Computed values

* AlP (110) [F-43m]/RbIO3 (11-20) [R3m] heterointerface: r²SCAN+rVV10 with HSE06 band edges valence-band offset (AlP minus RbIO3) 1.67 eV, conduction-band offset (AlP minus RbIO3) 0.34 eV
* Cu2CdSnTe4 (103) [I-42m] contacted by CuAl2 (101) [I4/mcm]: r²SCAN+rVV10 with HSE06 band edges (remark: this method failed a lab check: a barrier's change between two metals on one substrate) ΦBn 0.22 eV, ΦBp 0.29 eV
* NbGa3 (001) [I4/mmm] grown on Co (100) [Fm-3m]: r²SCAN+rVV10 work of separation W_sep 3.61 J/m², shortest interatomic distance across the interface 2.39 Å, contact potential difference V_CPD -0.05 eV
* monolayer SnSe2 on Cr(100): r²SCAN+rVV10 (remark: the sheet didn't stay whole) unrelaxed W_sep 6.709 J/m², height of the monolayer above the substrate surface 1.574 Å, contact work function 4.213 eV, change in E_vac after adding the 2D layer 1.113 eV